At the r²SCAN+rVV10 level, Al-substituted wurtzite ZnO (cation-site fraction 4.17%) with compensating cation vacancies (cation-site fraction 2.08%) (zero stress, one Zn45Al2O48 special quasirandom structure (SQS)) shows a cell length a of 3.218 angstrom and a lattice constant c of 5.180 angstrom.
According to r²SCAN+rVV10, layered hexagonal Al0.67Sc0.33N (layers constrained to be planar) co-doped with 8.33% Si on the cation sublattice and 8.33% C on the anion sublattice (zero stress, one Al28Sc16Si4C4N44 special quasirandom structure (SQS)) (remark: not checked against measurements) has a cell length a of 3.413 angstrom and a lattice constant c of 4.329 angstrom.
At the r²SCAN+rVV10 level, SrZrO3 perovskite with 2 Nd on Sr sites and 1 strontium vacancy per 8 f.u. (lowest in energy of the configurations tested, no applied stress, space group Pm, referred to pseudocubic axes a ≤ b ≤ c) (remark: not checked against measurements) shows an a-axis length of 4.062 angstrom, a unit cell parameter b of 4.082 angstrom, a lattice parameter c of 4.096 angstrom, a unit-cell volume per formula unit (V/Z) of 67.93 Å3, an average bond angle at the anions bridging octahedra of 153.7 ° and a max. cell-angle deviation from 90° of 0.7 °.
At the DFT (PBEsol) level, perovskite-type BaTiO3 in which strontium replaces 4 of the barium atoms and zirconium replaces 4 of the titanium atoms in 8 formula units (SG P1, 1 SQS cell, unstressed, pc axes a ≤ b ≤ c) (remark: not checked against measurements) shows an a-axis length of 4.029 angstrom, a unit cell parameter b of 4.055 angstrom, a lattice parameter c of 4.060 angstrom, a unit-cell volume per formula unit (V/Z) of 66.32 Å3, an average bond angle at the anions bridging octahedra of 167.2 ° and a max. cell-angle deviation from 90° of 0.1 °.
According to DFT (PBEsol), rock-salt Zn0.67Mg0.33O with 4.17% Sn substitution and 4.17% compensating cation vacancies (both per cation site) (zero stress, one Zn28Mg16Sn2O48 special quasirandom structure (SQS)) (remark: not checked against measurements) has a cell length a of 4.263 angstrom.
According to r²SCAN+rVV10, Al0.67Sc0.33N in the flat-layer P6_3/mmc-type hexagonal structure (planarity imposed), with Ca on 8.33% and Si on 8.33% of cation sites (zero stress, one Al24Sc16Si4Ca4N48 special quasirandom structure (SQS)) (remark: not checked against measurements) has a cell length a of 3.503 angstrom and a lattice constant c of 4.296 angstrom.
According to DFT-LDA, Pb-alloyed RP Sr4Ti3O10 (2 Sr → Pb per 2 f.u.) (lowest-energy arrangement found, stress-free, space group P-1, axes of the ideal Ruddlesden-Popper cell with a ≤ b) (remark: not checked against measurements) has an a-axis length of 3.847 angstrom, a unit cell parameter b of 3.868 angstrom, a lattice parameter c of 27.975 angstrom, a unit-cell volume per formula unit (V/Z) of 208.04 Å3, an average bond angle at the anions bridging octahedra of 171.2 ° and a max. cell-angle deviation from 90° of 1.5 °.
At the DFT (PBEsol) level, ZnO in the flat-layer P6_3/mmc-type hexagonal structure (planarity imposed), with Li on 4.17% and Sc on 4.17% of cation sites (zero stress, one Zn44Li2Sc2O48 special quasirandom structure (SQS)) (remark: not checked against measurements) shows a cell length a of 3.416 angstrom and a lattice constant c of 4.479 angstrom.
At the DFT-LDA level, AlN in the flat-layer P6_3/mmc-type hexagonal structure (planarity imposed), with Mg on 16.7% and Zr on 16.7% of cation sites (on a wurtzite-phase (0001) template at +2% epitaxial strain, single quasirandom Al32Mg8Zr8N48 supercell) (remark: not checked against measurements) shows a cell length a of 3.291 angstrom and a lattice constant c of 4.384 angstrom.
According to r²SCAN+rVV10, the Ruddlesden-Popper phase Ba4Zr3O10 ((001) film, +2% biaxial strain, Cmce, axes of the ideal Ruddlesden-Popper cell with a ≤ b) (remark: not checked against measurements) has an a-axis length of 4.277 angstrom, a unit cell parameter b of 4.277 angstrom, a lattice parameter c of 29.810 angstrom, a unit-cell volume per formula unit (V/Z) of 272.63 Å3 and an average bond angle at the anions bridging octahedra of 177.1 °.
According to DFT (r2SCAN), AlN in the flat-layer P6_3/mmc-type hexagonal structure (planarity imposed), with Zn on 8.33% and Ti on 8.33% of cation sites (on a wurtzite-phase (0001) template at +2% epitaxial strain, single quasirandom Al40Zn4Ti4N48 supercell) (remark: not checked against measurements) has a cell length a of 3.204 angstrom and a lattice constant c of 4.370 angstrom.
According to r²SCAN+rVV10, BaZrO3 (perovskite) with vacancy concentrations of 1/8 V_Zr and 2/8 V_O per formula unit (lowest in energy of the configurations tested, no applied stress, space group Pm, referred to pseudocubic axes a ≤ b ≤ c) (remark: not checked against measurements) has an a-axis length of 4.168 angstrom, a unit cell parameter b of 4.172 angstrom, a lattice parameter c of 4.221 angstrom, a unit-cell volume per formula unit (V/Z) of 73.40 Å3, an average bond angle at the anions bridging octahedra of 169.7 ° and a max. cell-angle deviation from 90° of 0.4 °.
At the DFT (PBEsol) level, anion-site S-doped (2.08%) layered hexagonal ZnO, constrained flat (relaxed lattice, Zn48O47S simulation cell) (remark: not checked against measurements) shows a cell length a of 3.419 angstrom and a lattice constant c of 4.521 angstrom.
At the DFT (r2SCAN) level, zinc blende GaN with Li on 16.7% of the cation sites and Ta on 16.7% of the cation sites (stress-free, one quasi-random Ga32Li8Ta8N48 cell) (remark: not checked against measurements) shows a cell length a of 4.569 angstrom.
At the DFT-LDA level, an anatase cell of 16 TiO2 units with neodymium replacing 1 of the titanium atoms and 1 H in the interstices (most favorable arrangement found, cell and ions relaxed, space group Pm, axes referred to ideal anatase, a ≤ b) (remark: not checked against measurements) shows an a-axis length of 3.737 angstrom, a unit cell parameter b of 3.760 angstrom, a lattice parameter c of 9.851 angstrom, a unit-cell volume per formula unit (V/Z) of 34.60 Å3 and a max. cell-angle deviation from 90° of 0.6 °.
According to DFT (r2SCAN), zb-Zn0.67Mg0.33O:Al with Al on 8.33% of cation sites and compensating cation vacancies on 4.17% (zero stress, one Zn26Mg16Al4O48 special quasirandom structure (SQS)) (remark: not checked against measurements) has a cell length a of 4.534 angstrom.
According to r²SCAN+rVV10, sphalerite-type GaN with 18.8% Ca occupancy of the cation sites and a compensating vacancy fraction of 6.25% on the N sites (zero stress, one Ga39Ca9N45 special quasirandom structure (SQS)) (remark: not checked against measurements) has a cell length a of 4.615 angstrom.
According to DFT-LDA, a rock-salt CaO supercell with 2 of its 16 Ca atoms replaced by Zn (one quasi-random cell, stress-free, space group Fmmm, pseudocubic axes a ≤ b ≤ c) (remark: not checked against measurements) has an a-axis length of 4.648 angstrom, a unit cell parameter b of 4.648 angstrom, a lattice parameter c of 4.649 angstrom, a unit-cell volume per formula unit (V/Z) of 25.10 Å3 and a max. cell-angle deviation from 90° of 0.1 °.
According to DFT (PBEsol), rock salt AlN with Sr on 12.5% of the cation sites and Hf on 12.5% of the cation sites (stress-free, one quasi-random Al36Sr6Hf6N48 cell) (remark: not checked against measurements) has a cell length a of 4.337 angstrom.
According to DFT (r2SCAN), zinc blende GaN with Sr on 8.33% of the cation sites and Ge on 8.33% of the cation sites (stress-free, one quasi-random Ga40Sr4Ge4N48 cell) (remark: not checked against measurements) has a cell length a of 4.577 angstrom.
According to DFT (PBEsol), titanium- and carbon-doped cubic rocksalt Al0.67Sc0.33N (8.33% of cation sites and 8.33% of anion sites, respectively) (zero stress, one Al28Sc16Ti4C4N44 special quasirandom structure (SQS)) (remark: not checked against measurements) has a cell length a of 4.238 angstrom.
According to DFT (PBEsol), Sr/Zr co-doped zinc-blende GaN (4.17% Sr and 4.17% Zr, as fractions of cation sites) (zero stress, one Ga44Sr2Zr2N48 special quasirandom structure (SQS)) (remark: not checked against measurements) has a cell length a of 4.558 angstrom.
According to r²SCAN+rVV10, wurtzite-type ZnO with cobalt substituted on 4.17% of the cation sites (zero stress, one Zn46Co2O48 special quasirandom structure (SQS)) (remark: not checked against measurements) has a cell length a of 3.225 angstrom and a lattice constant c of 5.197 angstrom.
At the DFT (r2SCAN) level, GaN in the flat-layer P6_3/mmc-type hexagonal structure (planarity imposed), with Mg on 16.7% and Sn on 16.7% of cation sites (zero stress, one Ga32Mg8Sn8N48 special quasirandom structure (SQS)) (remark: not checked against measurements) shows a cell length a of 3.412 angstrom and a lattice constant c of 4.683 angstrom.
At the DFT-LDA level, Ruddlesden-Popper Sr5Ti4O13 with 4 Pb for Sr in 2 formula units (lowest arrangement found, stress-free, space group P-1, the ideal Ruddlesden-Popper cell's axes a ≤ b) (remark: not checked against measurements) shows an a-axis length of 3.847 angstrom, a unit cell parameter b of 3.892 angstrom, a lattice parameter c of 35.765 angstrom, a unit-cell volume per formula unit (V/Z) of 267.33 Å3, an average bond angle at the anions bridging octahedra of 170.4 ° and a max. cell-angle deviation from 90° of 3.3 °.
According to hybrid DFT (HSE06), polar orthorhombic Hf0.5Zr0.5O2 (space group Pca2_1) with 6.25% of the cations replaced by Al and 6.25% by P (zero stress, one Hf14Zr14Al2P2O64 special quasirandom structure (SQS)) (remark: not checked against measurements) has a cell length a of 5.280 angstrom, a b-axis lattice parameter of 5.019 angstrom and a lattice constant c of 5.085 angstrom.
At the DFT (PBEsol) level, B/Gd co-doped zinc-blende AlN (4.17% B and 4.17% Gd, as fractions of cation sites) (zero stress, one Al44B2Gd2N48 special quasirandom structure (SQS)) (remark: not checked against measurements) shows a cell length a of 4.384 angstrom.
According to DFT (r2SCAN), cubic rocksalt (B1) GaN with lithium and hafnium substituting 4.17% and 8.33% of the cations, respectively (zero stress, one Ga42Hf4Li2N48 special quasirandom structure (SQS)) (remark: not checked against measurements) has a cell length a of 4.263 angstrom.
At the DFT-LDA level, rock salt ZnO with Li on 16.7% of the cation sites and Ga on 16.7% of the cation sites (stress-free, one quasi-random Zn32Li8Ga8O48 cell) (remark: not checked against measurements) shows a cell length a of 4.174 angstrom.
At the DFT (r2SCAN) level, GaN in the flat-layer P6_3/mmc-type hexagonal structure (planarity imposed), with Ca on 8.33% and Zr on 8.33% of cation sites (on a wurtzite-phase (0001) template at +2% epitaxial strain, single quasirandom Ga40Ca4Zr4N48 supercell) (remark: not checked against measurements) shows a cell length a of 3.339 angstrom and a lattice constant c of 4.868 angstrom.
According to DFT (PBEsol), Ca/Ge co-doped zinc-blende GaN (25% Ca and 25% Ge, as fractions of cation sites) (zero stress, one Ga24Ca12Ge12N48 special quasirandom structure (SQS)) (remark: not checked against measurements) has a cell length a of 4.664 angstrom.
According to DFT-LDA, rutile TiO2 with 2 Sc for Ti and 1 O vacancy in 8 formula units (lowest arrangement found, (101) film clamped to the lattice of SnO2, space group P1, the ideal rutile cell's axes) (remark: not checked against measurements; the film keeps a shear from its dopants' order) has an a-axis length of 4.700 angstrom, a unit cell parameter b of 4.727 angstrom and a lattice parameter c of 3.001 angstrom.